First-principles data

With DFT (PBEsol), we obtain for Si-doped Σ13 (510)[001] symmetric tilt grain boundary in fcc Al (one solute atom per 1.22 nm²) (remark: the same calculation in r2SCAN missed its lab check) a segregation energy from a substitutional site in bulk Al (negative if bound) (most stable site) of -0.36 eV.